DFT results

crystal & system & method & remark & result \\
\hline
bare AlN(10$\bar{1}$0) surface & band of the antisymmetric Al-N stretch of N bonded to three Al and Hf (mixed with the Hf-N stretch of N bonded to three Al and Hf; the highest in wavenumber of 3 such; one mode per cell) at the reacting site after the step Hf(NMe2)4 → Hf(NMe2)3* + NMe2*, 0.9 nm² cell & rev-vdW-DF2 & not checked against measurements; the product may have lower forms & per-cell infrared absorption intensity for light polarized normal to the surface 41 km/mol \\
a-In–Ga–Zn–O with cation ratio In:Ga:Zn = 2:1:1 & O atom (bonded to 1 In, 1 Ga and 2 Zn at 1.87 to 2.22 Å), defect-free, quenched sample 8 & HSE06 on r2SCAN geometries & such values missed their lab check; a learned potential made the glass; the sign means little, as η is near 1 & C_Q (e²qQ/h) of ¹⁷O -3.20 MHz \\
In-Ga-O in the amorphous phase (In:Ga at. ratio 2:1) & In atom (bonded to 6 O; to 5 O without the defect; 3.93 Å from the defect) at interstitial H (charge -1; as H on metal; nearest metals In at 1.8 Å, In at 2.0 Å, Ga at 2.7 Å, In at 3.5 Å and In at 3.6 Å) & r2SCAN meta-GGA & such values missed their lab check, which had only other elements; a learned potential made the glass; usually not the lowest form at this charge; includes a lasting rearrangement of the glass & ¹¹⁵In NQCC (C_Q) 93 MHz; asymmetry η$_{Q}$ of the quadrupole coupling tensor 0.21 \\
gaseous Fe(chd)(CO)3 & name: tricarbonyl(1,3-cyclohexadiene)iron & ωB97M-V//ωB97X-D3(BJ) & - & iron 3d content of the orbital containing the added electron in the rearranged negative ion 63 %; carbon 2p content of the orbital containing the added electron in the rearranged negative ion 15 %; carbon 2s content of the orbital containing the added electron in the rearranged negative ion 9 %; oxygen 2p content of the orbital containing the added electron in the rearranged negative ion 6 %; fraction of the rearranged anion's excess-electron orbital lying outside the occupied free-atom shells 5 %; r.m.s. radius of the captured electron's orbital in the anion after structural rearrangement 1.5 angstrom \\
F/a-HfO$_{2}$ at 6.7 F atoms nm⁻² & F atom (bonded to Cl; F-Cl 1.65 Å) of intact adsorbed ClF3, coverage 0.84 per nm² & r2SCAN on r2SCAN+rVV10 geometries & one small patch, and a learned potential made the glass; the surface is metastable, as it has a lower form; partly dissociated, with a bond stretched by over 18%; at best metastable, as a reacted form is lower; less sure, as electrons probably drifted into a level that the hole pulls down & Bader charge on core-ionised F, counting the hole's positive charge 0.12 e; Bader electrons gained by the adsorbate upon core-hole creation (overestimates the charge transfer) 0.29 \\
an In vacancy near the interface of Al2O3 on As-terminated In0.5Ga0.5As(001) & 8.4 Å into the In0.5Ga0.5As from interface 2, the lower As-terminated (001) face of In0.5Ga0.5As against Al2O3, at a site bonded to 4 As, Fermi level at the VBM of In0.5Ga0.5As, against tetragonal In & HISS & one site in one model; a hybrid's energy for a metal is a doubtful reference; not checked against measurements & formation energy (q = -2) 4.98 eV; formation energy (q = -3) 5.78 eV \\
Si-N cleavage reaction in the SiN_x wet etch by aqueous HF (model cluster Si(NHSiH$_{3}$)$_{2}$(NH$_{2}$)-NHSiH$_{3}$) & 3 further explicit waters, etchant at 1 mol/L, associative path & ωB97M-V/SMD//B3LYP-D4 & this method missed its lab check; in ωB97M-V/SMD it lies below a neighboring minimum, so is no barrier from that side & free energy at 25 °C of the second activated complex (2 hydrogen transfers) relative to the sum of the individual reactant free energies 24.3 kJ/mol \\
a free-standing (100) film of 6 cation layers cut from polar orthorhombic (Pca21) ZrO2 & polar axis c, in-plane lattice relaxed, with areas as cut, bare & r2SCAN+rVV10 & not checked against measurements; the film left that phase as it relaxed, and what it became depends on the search & higher eigenvalue of the in-plane strain tensor relative to bulk, positive for tension 8.14 %; energy lowering from in-plane lattice relaxation 122.0 meV per cation \\